Calculated properties

Ti3Li (space group P4/mmm) by rMS-RPBEl => V/N 18.4 Å^3/atom